DFT results

Compound & System & Method & Remark & Result \\
\hline
antipolar Pbca phase of Hf0.75Zr0.25O2 with Y substituted on 12.5% of the cation sites and 3.12% of the O sites vacant for charge compensation & zero pressure, one Hf21Zr7Y4O62 SQS & r2SCAN+rVV10 & - & volume per cation 33.92 Å3 \\
antipolar Pbca phase of Hf0.5Zr0.5O2 with Tb substituted on 12.5% of the cation sites and 3.12% of the O sites vacant for charge compensation & zero pressure, one Hf14Zr14Tb4O62 SQS & r2SCAN+rVV10 & - & volume per cation 34.22 Å3 \\
La- and H-doped o-ZrO2 (Pca2₁), La on 3.12% of cation sites and H on 1.56% of anion sites & zero stress, one Zr31LaO63H SQS supercell, coherent switching path through the t-phase & r2SCAN+rVV10 & - & average volume per cation in the transition-state structure 34.31 Å3; calculated band gap (at the transition state) 4.53 eV \\
polar orthorhombic (Pca21) ZrO2 with La on 3.12% of the cation sites and V on 3.12% of the cation sites & stress-free, one quasi-random Zr30LaVO64 cell & r2SCAN+rVV10 & - & volume per cation 34.34 Å3; avg. polar displacement of anions vs. ideal fluorite lattice sites 0.258 angstrom \\
antipolar orthorhombic (Pbca) HfO2 with Mg on 3.12% of the cation sites and Mo on 3.12% of the cation sites & stress-free, one quasi-random Hf30MgMoO64 cell & r2SCAN+rVV10 & - & volume per cation 32.73 Å3 \\
layered hexagonal (held flat) GaN with Li on 8.33% of the cation sites and Hf on 16.7% of the cation sites & stress-free, one quasi-random Ga36Hf8Li4N48 cell & r2SCAN+rVV10 & - & volume per cation 22.99 Å3; c/a 1.354 \\
Pca2₁ Hf0.5Zr0.5O2 with 6.25% Li on cation sites, compensated by vacancies on 4.69% of O sites & zero pressure, one Hf15Zr15Li2O61 SQS & r2SCAN+rVV10 & the polar phase is strongly distorted & volume per cation 33.45 Å3; avg. polar displacement of anions vs. ideal fluorite lattice sites 0.193 angstrom \\
polar orthorhombic (Pca21) Hf0.5Zr0.5O2 with N on 1.56% of the anion sites and F on 1.56% of the anion sites & stress-free, one quasi-random Hf16Zr16O62NF cell, lowest unconstrained path found for polarization reversal in 32 formula units & r2SCAN+rVV10 & - & average volume per cation in the transition-state structure 33.31 Å3; calculated band gap (at the transition state) 4.21 eV \\
Ce-doped polar orthorhombic HfO2 (Pca2₁) with Ce on 12.5% of cation sites & (001) film, εxx = εyy = -2%, single SQS cell (Hf28Ce4O64), lowest unconstrained switching pathway found, 32 f.u. switched & r2SCAN+rVV10 & - & average volume per cation in the transition-state structure 33.34 Å3; calculated band gap (at the transition state) 2.39 eV \\
Hf0.75Zr0.25O2 (Pbcn, SG 60) with barium at 3.12% of cation sites, charge neutrality being kept by oxygen vacancies at 1.56% of oxygen sites & zero pressure, one Hf23Zr8BaO63 SQS & r2SCAN+rVV10 & - & volume per cation 36.52 Å3 \\
polar orthorhombic (Pca21) Hf0.5Zr0.5O2 with Sc on 3.12% of the cation sites and F on 1.56% of the anion sites & stress-free, one quasi-random Zr16Hf15ScO63F cell, uniform polarization reversal with the polar and spacer layers swapping roles & r2SCAN+rVV10 & another path to the same state is lower & average volume per cation in the transition-state structure 35.74 Å3; calculated band gap (at the transition state) 5.13 eV \\